First-principles data

Within transition-state theory on r2SCAN+rVV10 with PBEsol's prefactor, a single Zn adatom at a close-packed step of Ta(110) (remark: this method missed its lab check on barriers; the program warned about an electronic state; the slab's magnetism may be an artefact) is found to have a rate constant k(25 °C) per path for descent of the step by hopping of 14000 s⁻¹, a rate constant k(100 °C) per path for descent of the step by hopping of 580000 s⁻¹, a rate constant k(250 °C) per path for descent of the step by hopping of 4e+07 s⁻¹ and a rate constant k(400 °C) per path for descent of the step by hopping of 4.3e+08 s⁻¹.

Within rev-vdW-DF2, the band of the symmetric W-N stretch of N bonded to two C and two W (mixed with the torsion of CH3 bonded to N; one mode per cell) at the reacting site after the step SiMe3(NMe2) → SiMe3* + NMe2* on half a monolayer of O in threefold-hollow sites on W(110), 2×1 (1.1 nm² cell) (remark: the product may have lower forms) is found to have an average interatomic distance in the bonds that stretch of 2.224 angstrom.

The reaction NH3(g) → NH2* + H* (dissociative adsorption; NH2 goes to the In atom and H to the N atom) at two bonded surface atoms (bare In and bare N) on clean GaN(10-10) (1.32 nm² cell) was studied in r2SCAN+rVV10, where its q_B(reacting In, TS) equals 1.63 e and its q_B(reacting H, TS) equals 0.50 e.

S substituting for Si in 4H-SiC (4H polytype, charge -1, spin 1/2, on the quasi-cubic site of Si, about Cs symmetry, nucleus: C with 4 Si at 1.88 to 1.89 Å, 2.96 Å from the atom with the most spin, mean of 2 alike) was studied in hybrid DFT (HSE06), where its ¹³C hyperfine A-tensor eigenvalue closest to zero equals 20.4 MHz, its A(¹³C) principal value (second largest in magnitude) equals 20.5 MHz, its largest-magnitude principal value of the ¹³C hyperfine tensor equals 21.4 MHz and its core polarisation term of the ¹³C isotropic HFCC equals 0.58 MHz.

Within RPBE//rev-vdW-DF2, NH3 adsorbed on Mo(110) precovered with 1.7 acac per nm² (1.75 nm² cell, acac: acetylacetonate) (remark: the same calculation in rev-vdW-DF2 missed its lab check on clean surfaces; the search may have missed a lower arrangement of the layer; the clean surface's cell may differ in width) is found to have a change in adsorption energy relative to the clean surface (positive = weaker binding) of 0.29 eV.

oxygen interstitial in low-density a-InGaZnO₄ with a density of 5.53 g cm⁻³ (at a site where it rests at charge 0 as a peroxide ion, with O bonded to Zn at 2.00 Å, In at 2.16 Å, and O bonded to Zn at 2.06 Å, Zn at 2.11 Å, In at 2.28 Å) was studied in HISS (remark: a learned potential made the glass; not checked against measurements, and a related check on crystals missed; a single hole may be bound too weakly; one site in one model), where its (−/0) thermodynamic transition level below the conduction band edge equals 0.74 eV and its acceptor ionization energy (−/0) equals 2.70 eV.

An O atom (bonded to 1 In, 1 Ga and 1 Zn; 3.52 Å from the defect) at interstitial H (charge +1; as a hydroxyl; nearest metals Zn at 2.5 Å, Zn at 2.5 Å, Zn at 2.6 Å, Ga at 3.1 Å and In at 3.6 Å) in amorphous oxide with a metal composition of In:Ga:Zn = 1:3:6 was studied in LAK on r2SCAN geometries (remark: such values missed their lab check; a learned potential made the glass; includes a lasting rearrangement of the glass), where its ¹⁷O C_Q equals 4.71 MHz.

a free-standing (-111) film of 6 cation layers cut from monoclinic (P21/c) ZrO2 (2×1 cell, bare, doped with 2 La for Zr and 1 O vacancy per 89 Å² cell, dopants in the outermost cation layer) was studied in r2SCAN+rVV10 (remark: not checked against measurements; the k-mesh can miss a band edge), where its ionization potential (IP) at the face nearest the dopants equals 6.10 eV, its far-side ionization potential (IP) equals 6.85 eV, its EA (surface nearest the dopants) equals 2.21 eV, its surface electron affinity on the side of the slab furthest from the dopant atoms equals 2.96 eV and its calculated bandgap (counting any surface states) equals 3.89 eV.

F substituting for O adjacent to B substituting for Be in wurtzite BeO (charge -1, C1 symmetry, atom: the defect's F, with 3 Be as neighbours) was studied in DFT (r2SCAN), where its highest single-atom vibrational wavenumber with all other atoms frozen equals 502 cm-1, its ν̃_E (intermediate-stiffness axis, all other atoms fixed) equals 455 cm-1 and its ν̃_E (softest axis, all other atoms fixed) equals 340 cm-1.

Within HSE06 on r2SCAN geometries, Te_Si at a 60-degree perfect dislocation in Si (Fd3̄m, No. 227) (Burgers vector 1/2⟨110⟩, line along ⟨110⟩, glide plane (111), core structure: glide set, with a 5/7 ring and its core atoms paired along the line, one defect per 15.4 Å of line) (remark: the same calculation in r2SCAN missed its lab check) is found to have a defect–dislocation binding energy at midgap E_F, q = +1 at the core and q = +2 in the bulk, positive for attraction of 0.80 eV, a defect–dislocation binding energy for q = +2, positive for attraction of 0.43 eV, a defect–dislocation binding energy for q = +1, positive for attraction of 0.99 eV and a defect–dislocation binding energy for q = 0, positive for attraction of 1.30 eV.

Ni(dmap)2 adsorbed on Al-terminated Ni2Al3(10-11) (dmap: 1-dimethylamino-2-propoxide) was studied in optB88-vdW//rev-vdW-DF2 (remark: the same calculation in rev-vdW-DF2 missed its lab check on binding energies), where its harmonic ΔG_ads at 200 °C, 10 Pa equals -4.11 eV, its harmonic ΔG_ads at 300 °C, 10 Pa equals -3.81 eV and its harmonic ΔG_ads at 400 °C, 10 Pa equals -3.51 eV.

(101)-twinned MnP-type NiSi with Ni replaced by Mn at the twin boundary (0.99 solute atoms per nm²) was studied in RPBE (remark: not checked against measurements; a lower structure may exist; the solute's site lies off the boundary plane; the functionals disagree on the sign), where its segregation energy at the most favourable site relative to the corresponding bulk NiSi site, negative if bound equals 0.42 eV.

the gas-phase dissociative electron attachment e⁻ + PdH(hfac) → PdH⁻ + hfac (hfac: hexafluoroacetylacetonato) was studied in ωB97M-V//ωB97X-D3(BJ) (remark: not checked against measurements), where its E_th (thermochemical, 0 K) equals 1.71 eV.

The reaction Mn* + 2 Cl* + 2 CF3COOH(g) → Mn vacancy + Mn(CF3COO)2(g) + 2 HCl(g) at a top Mn atom (originally bonded to 5 Cl) on MnCl₂(101̄4) (1.58 nm² cell) was studied in HSE06-D3(BJ)//r2SCAN+rVV10 (remark: r2SCAN+rVV10 missed its lab check on which materials etch), where its ΔE_rxn per atom removed (overall reaction) equals 3.40 eV.

The reaction PH2C(CH3)3(g) → PHC(CH3)3* + H* (dissociative adsorption; PHC(CH3)3 goes to the In atom and H to the P atom) at two bonded surface atoms (bare In and bare P) on clean InP(111)A-(2×2) surface (1.80 nm² cell) was studied in RPBE//r2SCAN+rVV10 (remark: not checked against measurements), where its reactant adsorption energy (negative if bound) equals -0.08 eV and its energy of the product relative to the separated reactants equals 0.02 eV.

Within hybrid DFT (HSE06), Ca on Hf's site next to Sn on Hf's site in monoclinic HfO2 (P21/c) (charge -1, spin 1/2, about C1 symmetry, nucleus: O with 3 Hf at 2.05 to 2.13 Å, 4.93 Å from the atom with the most spin) (remark: this charge is never the stable one) is found to have a smallest-magnitude principal value of the ¹⁷O hyperfine tensor of -0.15 MHz, an intermediate-magnitude principal value of the ¹⁷O hyperfine tensor of -0.25 MHz, a largest-magnitude principal value of the ¹⁷O hyperfine tensor of -8.95 MHz and a core contribution to the ¹⁷O Fermi contact term of 2.27 MHz.

Within hybrid DFT (HSE06), C_S in free-standing monolayer 2H-WS₂ under 2% biaxial compressive strain (remark: such values missed their lab check) is found to have an acceptor ionization energy (−/0) of 1.30 eV, a (−/0) thermodynamic transition level below the conduction band edge of 1.25 eV, a Fermi-level position of the 0/-1 charge-state transition, with the vacuum level as zero of -4.73 eV, a (2−/−) thermodynamic transition level above the valence band edge of 2.90 eV, a (2−/−) thermodynamic transition level below the conduction band edge of -0.35 eV and a Fermi-level position of the -1/-2 charge-state transition, with the vacuum level as zero of -3.14 eV.

An In atom (bonded to 5 O; 3.94 Å from the defect) at an O vacancy (charge +2; the missing O was bonded to 2 In, 1 Ga and 1 Zn; nearest metals In at 2.3 Å, Zn at 2.3 Å, In at 2.9 Å, Ga at 2.9 Å and Ga at 3.4 Å) in amorphous oxide with a metal composition of In:Ga:Zn = 2:3:1 was studied in DFT (r2SCAN) (remark: not checked against measurements; a learned potential made the glass; without the cell's charged background, about 0.2 eV higher per unit of positive charge; with the core hole its sign may differ), where its initial-state contribution to the In 1s binding energy shift from the average over In atoms in the defect-free film equals 0.05 eV and its change in the atom's initial-state In 1s binding energy on introducing the defect equals 0.12 eV.

Within HSE06-D3(BJ)//r2SCAN+rVV10, the ligand transfer F* + Si(CH3)4 → CH3* + SiF(CH3)3, which hands CH3 to a top Ga atom (originally bonded to 3 N and 3 F) on GaN(0001), with three F for every four top Ga atoms (1.40 nm² cell) (remark: not checked against measurements; other bonds change too; the polar slab has an unscreened field) is found to have an overall reaction energy, separated reactants to separated products of -0.79 eV and an energy of the desorbed gaseous product relative to its adsorbed state of 1.18 eV.

SiCl₃I_ads → SiCl₂I_ads + Cl_ads on silicon-terminated Mo₅Si₃(110) was studied in r2SCAN+rVV10//rev-vdW-DF2 (remark: not checked against measurements), where its reaction energy for separately adsorbed reactants and products equals -1.35 eV.

an unsupported (111) thin film of brookite-phase TiO₂ with 4 cation layers (indexed on a 9.2 × 5.4 × 5.1 Å cell, with 7 H2O taken up on each face per 74 Å² cell) was studied in one-shot HSE06 on r2SCAN+rVV10 orbitals and geometries (remark: not checked against measurements; some molecules are loosely bound and turn easily; sensitive to the arrangement of H), where its IP − IP_bare (each from the bulk valence band edge and averaged over both faces) equals -0.62 eV.

Within rev-vdW-DF2//r2SCAN+rVV10, the etch step (*O)2SiF2 + CF3(g) → (*O)SiF2(CF3) + *O• (CF3• breaking the Si-O back bond, from the Si side) on F-decorated α-quartz SiO₂(0001), 9.7 F per nm² (1.44 nm² cell) (remark: r2SCAN+rVV10 missed its lab check on barriers; semilocal DFT tends to lower or remove radicals' barriers) is found to have an activation energy E_a, referenced to the adsorbed state of 2.56 eV, a TS energy relative to separated reactants of 2.45 eV, a reverse activation energy of 0.03 eV and a maximum energy climb along the reaction path, from any state to a later one of 2.56 eV.

The reaction NH2(surface) + 1/2 Br2(g) → Br(surface) + 1/2 N2(g) + H2(g) on β-Si₃N₄(101̄0) with 4.5 NH₂ and 4.5 NH per nm², after replacing 3.0 NH₂ per nm² by Br (1.32 nm² cell) was studied in r2SCAN+rVV10 (remark: not checked against measurements), where its mean reaction energy between zero coverage and this coverage equals 0.41 eV.

the reaction RuF5* → RuF4* + F* on Ru/Si-terminated CsCl-type RuSi(110) precovered with 4.1 I per nm² (0.97 nm² cell) was studied in RPBE//rev-vdW-DF2 (remark: the surface itself rearranges; an adsorbed state may be short-lived; it may split as it lands; the layer rearranges into a higher form than its reference, and a lower one may exist; no saddle, as the path falls straight to the products), where its activation energy along the proposed path, from the adsorbed reactant equals 0.10 eV.

the aqueous cleavage of the Si-O bond of Si((CH2)3NH2)(OH)2-OSiH3 (a cluster model of a low-k film or a silane's monolayer) by water (helped by H3PO4) (3 further explicit waters, etchant at 1 mol/L, associative path) was studied in LC-ωPBE-D3(BJ)/SMD//B3LYP-D4 (remark: this method missed its lab check), where its Δ‡G at 25 °C (greatest increase from the reactants or any preceding local minimum) equals 64.5 kJ mol⁻¹ and its log10 of the Eyring rate constant per bond (s⁻¹) at 25 °C and 1 M etchant equals 1.5.

Within DFT (PBEsol), an adsorbed indium cluster of 6 atoms on clean RuO₂(110) (lowest flat-lying form) (remark: the slab's magnetism may be an artefact) is found to have a shortest In-In distance in the cluster of 2.90 angstrom, a d_min to surface O of 2.12 angstrom, an overall charge state of the cluster from Bader charge analysis of 3.63 e, a m_s of the cluster (Hirshfeld, net) of 0.0 μB and an adhesion energy of the cluster to the support, without cluster relaxation energy (positive = attractive) of 10.01 eV.

S substituting for O adjacent to In substituting for Ga in β-Ga₂O₃ (charge +1, spin 1/2, on the O site with 3 Ga at a mean 1.91 Å and the Ga site with 6 O at a mean 2.00 Å, about C1 symmetry, nucleus: In with 5 O at 2.06 to 2.18 Å and 1 S at 2.53 Å, part of the defect, 2.53 Å from the atom with the most spin) was studied in PBEsol on HSE06 geometries (remark: this charge is never the stable one), where its ¹¹⁵In nuclear quadrupole coupling constant equals 101 MHz and its integrated spin magnetization in the atom's Voronoi volume equals 0.038 electrons.

Within hybrid DFT (HSE06), Pd substituting for Al in ordered AlSb₀.₅As₀.₅ (P4̄m2, No. 115) (an ordered alloy) is found to have a Pd–As nearest-neighbour bond length for charge -2 of 2.49 angstrom and an off-center displacement of Pd (charge state -2) of 0.14 angstrom.

Within LAK on r2SCAN geometries, an O atom (bonded to 4 Zn at 1.95 to 2.06 Å) in amorphous Ga-Zn mixed oxide with a molar Ga-to-Zn ratio of 1:1 (defect-free, quenched sample 7) (remark: such values missed their lab check; a learned potential made the glass) is found to have a ¹⁷O C_Q of -1.33 MHz.

Within PBEsol on r2SCAN geometries, vacancy-mediated K diffusion in IrO₂ (P4₂/mnm, No. 136) (on Ir's site, paired with a vacancy of Ir) (remark: not checked against measurements; a structure wasn't relaxed in its final electronic state; the host rearranges differently round the pair and the lone vacancy) is found to have an E_b(solute–vacancy), with E_b > 0 for attraction of 0.72 eV.

the reaction Ni(iPr-amd)2* → Ni(CH3CH(CH2)NC(CH3)NCH(CH3)CH3)(iPr-amd)* + H* on Al/Ni-terminated NiAl(110) precovered with 8.5 H per nm² (1.64 nm² cell, iPr-amd: N,N'-diisopropylacetamidinate) was studied in harmonic transition-state theory on RPBE//rev-vdW-DF2 (remark: the barrier may be too low, as DFT didn't follow the whole path; may be too fast, as any rise to the separated fragments isn't counted; the reactant is unbound in this method, so this means little), where its lg(k_fwd/s⁻¹) at 200 °C equals 0.0, its lg(k_fwd/s⁻¹) at 300 °C equals 2.2 and its lg(k_fwd/s⁻¹) at 400 °C equals 3.7.

Within DFT (r2SCAN), Cu substituting for Co at the coincidence interface of B20 CoSi(001) with O-terminated α-quartz SiO2(0001) (one solute atom per 1.54 nm², matched at 8:7 surface cells, rotated by 0°, SiO2 strained by 2.9% and 1.8%) (remark: not checked against measurements; an idealized interface, with no sites tried inside the SiO2; the partner has distorted; r2SCAN probably overstates its magnetism; the host has moments that may be an artifact; the interface was relaxed in a higher electronic state) is found to have a solute segregation energy to the energetically preferred site from a substitutional site in bulk CoSi (negative if bound) of -1.17 eV.